Relaxed structures from a DFT study of one HF molecule on free-standing monolayer h-BN with a triangular 16-atom hole (ten B and six N) whose 12 rim atoms are replaced by O; the relaxed defect's two sides differ

They can include metastable forms, forms that only their symmetry keeps from distorting, and reference structures, such as a clean host or a free molecule. Many lattices were held, and may come from another functional. Learned potentials proposed many of the starting structures, and made any amorphous part.

A sheet (54 B, 1 F, 1 H, 46 N and 12 O atoms), relaxed in r2SCAN+rVV10:
114
Lattice="19.9864 0 0 -9.9932 17.3087 0 0 0 14" pbc="T T F"
O 5.022 1.329 5.925
O 14.961 1.326 5.906
N 7.476 1.43 5.938
N 12.51 1.429 5.938
B 6.194 2.099 5.921
B 13.801 2.095 5.914
B 8.733 2.158 5.932
B 11.256 2.157 5.932
N 6.162 3.558 5.904
N 8.724 3.6 5.911
N 11.265 3.6 5.91
N 13.828 3.557 5.904
O -1.222 3.688 5.9
O 1.227 3.688 5.893
O 3.664 3.688 5.88
O 16.326 3.69 5.897
B -2.448 4.349 5.925
B 0.001 4.346 5.932
B 4.912 4.316 5.904
B 7.447 4.3 5.909
B 9.995 4.322 5.909
B 12.545 4.298 5.909
B 15.081 4.311 5.912
B 2.447 4.353 5.918
N 4.977 5.761 5.931
N 7.48 5.755 5.911
N 9.995 5.771 5.907
N 12.51 5.755 5.915
N 15.012 5.761 5.942
B 6.235 6.485 5.932
B 8.741 6.496 5.911
B 11.25 6.495 5.913
B 13.755 6.484 5.939
N 8.75 7.956 5.917
N 11.239 7.956 5.92
B 7.496 8.67 5.94
B 9.995 8.715 5.918
B 12.493 8.67 5.945
N 7.493 10.12 5.949
N 9.994 10.197 5.918
B 8.715 10.905 5.926
B 11.273 10.905 5.93
O 8.629 12.294 5.917
O 11.359 12.294 5.922
B 7.452 13.013 5.943
O -7.411 14.406 5.932
O 7.412 14.405 5.923
B 6.229 15.136 5.95
O -6.187 16.528 5.932
O 6.187 16.525 5.919
B -5 17.249 5.949
B 5.002 17.256 5.935
B 9.994 0 5.994
N 9.994 1.443 5.95
N -2.477 5.79 5.982
N 0.002 5.789 6
N 2.481 5.79 5.974
B -3.734 6.497 5.983
B -1.24 6.513 6.021
B 1.242 6.514 6.018
B 3.737 6.499 5.975
N -3.744 7.937 6.024
N 3.746 7.937 6.018
N 6.247 7.934 5.955
N 13.742 7.934 5.962
B -4.994 8.655 6.006
B 4.997 8.656 6
N -4.991 10.098 6.029
N 4.993 10.097 6.023
N 12.495 10.121 5.953
B -6.234 10.826 5.994
B 6.235 10.825 5.989
N -6.218 12.268 5.998
N 6.219 12.267 5.992
B -7.451 13.013 5.95
B -4.973 12.978 6.032
B 4.973 12.977 6.027
N -4.979 14.416 6.015
N 4.98 14.414 6.009
B -6.23 15.135 5.961
B -3.731 15.127 6.025
B 3.732 15.128 6.022
N -3.739 16.562 5.985
N -1.247 16.585 6.016
N 1.247 16.584 6.013
N 3.74 16.561 5.984
B -2.497 17.296 5.981
B 2.499 17.296 5.979
N -1.245 7.948 6.07
N 1.248 7.948 6.068
B -2.496 8.66 6.066
B 0.001 8.667 6.091
B 2.498 8.66 6.063
N -2.495 10.099 6.095
N 0.001 10.103 6.12
N 2.496 10.098 6.092
B -3.741 10.816 6.068
B -1.247 10.819 6.115
B 1.248 10.819 6.114
B 3.743 10.816 6.065
N -3.733 12.256 6.072
N -1.244 12.258 6.117
N 1.244 12.258 6.116
N 3.733 12.255 6.07
B -2.487 12.976 6.089
B 0 12.98 6.11
B 2.488 12.976 6.088
N -2.486 14.415 6.066
N 0 14.422 6.084
N 2.487 14.415 6.065
B -1.244 15.142 6.058
B 1.245 15.142 6.057
H 3.7 2.062 7.193
F 3.526 2.036 8.12

A sheet (54 B, 1 F, 1 H, 46 N and 12 O atoms), relaxed in r2SCAN+rVV10:
114
Lattice="19.9864 0 0 -9.9932 17.3087 0 0 0 14" pbc="T T F"
O 5.027 1.326 5.985
N 7.477 1.428 6.037
B 6.186 2.093 6.005
B 8.731 2.155 6.04
N 6.16 3.556 5.999
N 8.723 3.599 6.021
N 11.264 3.599 6.037
N 13.826 3.556 6.043
O -1.225 3.688 6.01
O 1.224 3.687 6
O 3.661 3.689 5.992
O 16.325 3.689 6.02
B -2.45 4.349 6.037
B 0 4.346 6.03
B 2.449 4.348 6.014
B 4.907 4.309 6.002
B 7.443 4.296 6.01
B 9.993 4.32 6.026
B 12.543 4.298 6.039
B 15.08 4.311 6.041
N 4.975 5.76 6.023
N 7.478 5.753 6.013
N 9.993 5.769 6.022
N 12.508 5.754 6.04
B 6.232 6.482 6.024
B 8.738 6.493 6.02
B 11.248 6.493 6.032
N 6.245 7.932 6.041
N 8.749 7.954 6.026
N 11.237 7.954 6.036
B 7.495 8.667 6.039
B 9.993 8.712 6.031
N 9.993 10.195 6.032
B 11.274 10.905 6.029
O 11.357 12.292 5.993
B -7.453 13.014 6.025
O -7.412 14.404 5.984
B -6.231 15.135 6.024
O -6.187 16.525 5.985
B -5.002 17.255 6.014
B 9.992 -0.001 6.101
O 14.962 1.326 6.076
N 9.994 1.442 6.064
N 12.511 1.429 6.073
B 13.8 2.096 6.062
B 11.255 2.156 6.057
N -2.479 5.79 6.084
N 0 5.789 6.081
N 2.479 5.79 6.053
N 15.011 5.761 6.063
B -3.736 6.497 6.092
B -1.241 6.513 6.107
B 1.241 6.513 6.09
B 3.735 6.496 6.053
B 13.753 6.484 6.061
N -3.745 7.937 6.128
N 1.246 7.948 6.13
N 3.744 7.936 6.083
N 13.74 7.933 6.079
B -4.996 8.655 6.115
B 2.497 8.659 6.122
B 4.995 8.653 6.072
B 12.492 8.669 6.059
N -4.993 10.097 6.134
N 2.495 10.098 6.148
N 4.991 10.096 6.092
N 7.492 10.119 6.053
N 12.494 10.119 6.061
B -6.235 10.826 6.098
B 3.741 10.814 6.127
B 6.234 10.82 6.077
B 8.716 10.899 6.051
N -6.22 12.267 6.092
N 3.732 12.254 6.137
N 6.217 12.265 6.088
O 8.628 12.293 6.072
B -4.975 12.977 6.125
B 4.97 12.975 6.115
B 7.45 12.996 6.093
N -4.98 14.414 6.099
N 2.487 14.414 6.15
N 4.98 14.413 6.115
O 7.417 14.404 6.123
B -3.733 15.127 6.115
B 3.73 15.127 6.127
B 6.219 15.141 6.115
O 6.19 16.524 6.106
N -3.74 16.56 6.073
N -1.247 16.583 6.115
N 1.247 16.583 6.121
N 3.741 16.561 6.113
B -2.5 17.295 6.076
B 2.498 17.296 6.103
B 5 17.259 6.099
N -1.247 7.948 6.15
B -2.498 8.66 6.158
B 0 8.666 6.16
N -2.496 10.099 6.185
N 0 10.103 6.189
B -3.743 10.816 6.167
B -1.248 10.819 6.197
B 1.247 10.818 6.177
N -3.734 12.255 6.171
N -1.245 12.258 6.204
N 1.244 12.257 6.185
B -2.489 12.976 6.184
B -0.001 12.98 6.192
B 2.486 12.975 6.159
N -2.487 14.414 6.162
N 0 14.421 6.174
B -1.246 15.142 6.153
B 1.243 15.142 6.15
H 8.699 14.978 7.207
F 9.164 15.116 8.016

A sheet (54 B, 1 F, 1 H, 46 N and 12 O atoms), relaxed in r2SCAN+rVV10:
114
Lattice="19.9864 0 0 -9.9932 17.3087 0 0 0 14" pbc="T T F"
F 9.069 15.114 5.905
H 8.631 14.968 6.728
O 14.962 1.327 7.901
B 13.8 2.097 7.925
N 11.265 3.6 7.943
N 13.827 3.558 7.928
O 16.325 3.69 7.942
B 9.994 4.321 7.948
B 12.544 4.299 7.935
B 15.081 4.312 7.937
N 9.994 5.77 7.945
N 12.509 5.755 7.936
N 15.012 5.762 7.947
B 11.249 6.495 7.94
B 13.754 6.485 7.943
N 11.238 7.956 7.943
B 9.994 8.713 7.947
B 12.492 8.671 7.949
N 9.994 10.196 7.947
B 8.717 10.9 7.943
O 8.628 12.293 7.912
B 7.45 12.996 7.934
O 7.415 14.404 7.879
B 6.218 15.141 7.926
O 6.189 16.523 7.892
B 5 17.259 7.922
B 9.994 0 8.01
O 5.027 1.328 7.989
N 7.478 1.43 7.989
N 9.994 1.443 7.98
N 12.511 1.43 7.952
B 6.187 2.095 7.982
B 8.732 2.157 7.975
B 11.256 2.157 7.958
N 6.161 3.557 7.971
N 8.724 3.6 7.959
O -1.224 3.688 7.962
O 1.225 3.688 7.973
O 3.662 3.69 7.97
B 0.001 4.346 7.981
B 2.45 4.349 7.985
B 4.908 4.31 7.977
B 7.444 4.298 7.964
B -2.449 4.35 7.961
N -2.478 5.791 7.981
N 0.001 5.79 8.011
N 2.48 5.79 8.015
N 4.976 5.761 7.992
N 7.479 5.755 7.964
B -3.735 6.499 7.972
B -1.24 6.515 8.01
B 1.242 6.514 8.029
B 3.737 6.497 8.017
B 6.234 6.483 7.984
B 8.739 6.494 7.954
N -3.744 7.939 7.99
N 3.746 7.937 8.042
N 6.247 7.933 7.997
N 13.742 7.935 7.951
N -1.245 7.95 8.034
N 8.75 7.955 7.955
B -4.995 8.657 7.976
B -2.496 8.662 8.022
B 4.996 8.654 8.029
B 7.496 8.668 7.976
N -4.991 10.099 7.99
N -2.494 10.1 8.039
N 4.993 10.097 8.044
N 7.494 10.12 7.974
N 12.494 10.121 7.958
B -6.234 10.827 7.978
B -3.741 10.818 8.02
B 6.235 10.822 8.01
B 11.274 10.906 7.959
N -6.219 12.269 7.989
N -3.732 12.257 8.03
N 6.218 12.266 8.007
O 11.356 12.294 7.982
B -7.453 13.016 7.989
B -4.973 12.979 8.012
B 4.972 12.976 8.033
O -7.413 14.407 8.005
N -4.979 14.416 8.018
N -2.486 14.415 8.05
N 4.981 14.414 8.008
B -6.231 15.138 8.007
B -3.732 15.128 8.03
B 3.731 15.129 8.019
O -6.187 16.527 8.004
N -3.739 16.562 8.019
N -1.246 16.584 8.029
N 1.249 16.584 8.021
N 3.741 16.561 7.978
B -5.002 17.257 8.003
B -2.498 17.296 8.012
B 2.499 17.297 7.984
N 1.247 7.949 8.056
B 0.001 8.668 8.058
B 2.498 8.66 8.062
N 0.001 10.104 8.078
N 2.497 10.099 8.082
B -1.247 10.82 8.066
B 1.248 10.82 8.089
B 3.743 10.815 8.07
N -1.243 12.259 8.073
N 1.245 12.259 8.095
N 3.734 12.256 8.074
B -2.487 12.976 8.053
B 0 12.981 8.083
B 2.488 12.976 8.081
N 0.001 14.422 8.071
N 2.488 14.415 8.062
B -1.244 15.143 8.052
B 1.245 15.143 8.054
